When La3Al4Ge2 in C2/m, monoclinic is calculated with r²SCAN, the density of states within about 0.4 eV of the Fermi energy is 0.354 states/eV per atom.